Calculated properties

crystal, case, functional, atoms-in-molecules (AIM) charge of the reacting S atom at the transition state [e], atoms-in-molecules (AIM) charge of the reacting H atom at the transition state [e]
clean (110) facet of Mo, "reaction MeSH → SMe* + H* (by S-H scission; MeSH = methanethiol), slab cell with a surface area of 1.12 nm²", r2SCAN+rVV10, -0.34, -0.06